DFT results

Compound & Symmetry & Case & Functional & Remark & Result \\
\hline
Be2Si2C3 & P-4m2 & - & DD-r²SCANH & - & DD-r²SCANH E$_g$(min. direct) − E$_g$(fundamental) 0.03 eV \\
ilmenite sodium niobium oxide & - & element: Na & r2SCAN & - & binding energy of the most weakly bound Na atom 5.60 eV; extraction voltage of the most weakly bound Na atom 5.60 V; negative of the relaxation volume of the lowest-energy Na vacancy -8.4 Å^3; ΔM$_{tot}$ of the cell on removal of one Na atom 1 μ_B; initial Na extraction voltage 5.60 V \\
Ba2SnS4 & P21/c & - & r²SCAN+rVV10 & - & hydrogenic donor binding energy 57.5 meV; orbit radius of a donor electron in the hydrogenic model 10.4 Å; static dielectric constant for point-charge screening 12.5 \\
WMo$_2$C$_2$O$_2$ & R-3m & - & r2SCAN & - & cell volume per atom 11.0 Å3/atom \\
RbSc$_3$Te$_5$ & C2/m & - & r²SCAN+rVV10 & - & net spin moment 0.00 μB/atom \\
YBiMgSiO6 & Pc & - & r2SCAN & - & compression modulus 179 GPa \\
(102) L10 iron platinum surface & - & - & r2SCAN & - & surface energy per unit area 2.24 J m-2 \\
BaCuInS3 & Pna21 & - & r²SCAN+rVV10 & - & compression modulus 51 GPa \\
Li$_4$Ca$_3$Ge$_2$N$_6$ & C2/m & - & r²SCAN+rVV10 & - & compression modulus 102 GPa \\
Na3SeF & Pm-3m & - & r2SCAN & - & net spin moment 0.00 μB/atom \\
Li$_2$FeAlO$_4$ & C222$_1$ & - & r²SCAN+U & - & compression modulus 92 GPa \\
Na3Ga(PO4)2 & P-1 & - & r2SCAN & - & compression modulus 53 GPa \\
Si3CO4 & C2/c & - & r2SCAN & - & elastic shear modulus 48 GPa; E 116 GPa \\
V5Ag & P4/nmm & (001) surface & r2SCAN & - & surface energy per unit area 1.05 J m-2 \\
tin(II) telluride & P6$_3$mc & - & a fit to the RPA's screening (on r²SCAN's bands) & - & screening wavenumber 1.05 Å⁻¹ \\
MgAl$_8$V$_3$O$_{16}$ & P1 & - & r²SCAN+U & - & cell volume per atom 9.6 Å3/atom \\
(111) lithium bismuthate surface & Pnna & - & r2SCAN & - & r2SCAN molecular adsorption energy of NH$_3$ -0.82 eV \\
KCu$_2$NbSe$_4$ & Ama2 & - & derived from HSE06, and from the study of doping limits (r²SCAN+rVV10, against HSE06's band edges) & - & Fermi energy range ΔE$_F$ between the two doping limits 1.94 eV \\
trigonal dititanium carbide & R-3m & - & r2SCAN & - & calculated density 4.52 g/cm3; cohesive energy (E$_{coh}$) 6.39 eV/atom; DOS at E$_F$ 0.671 per eV per atom \\
(013) Zn$_6$As$_3$Br$_2$Cl surface & I2$_1$2$_1$2$_1$ & - & r²SCAN+rVV10 & - & surface energy per unit area 0.43 J m-2 \\
Sr$_7$PbO$_8$ & Fm-3m & - & r2SCAN & - & formation energy from the elements -2.75 eV/atom \\
ThSiC2 & Cmce & - & r2SCAN & - & cell volume per atom 14.2 Å3/atom \\
(110) Ba$_3$PO$_2$N$_2$H surface & P2$_1$/c & - & HSE06, as a correction to r²SCAN & about 0.7 eV less on a face of like energy & E$_{vac}$ − E$_C$ (HSE06) -0.55 eV; IP (HSE06, most stable facet) 3.12 eV \\
L12 ytterbium trialuminide & - & - & PBEsol & - & cell volume per atom 18.2 Å3/atom \\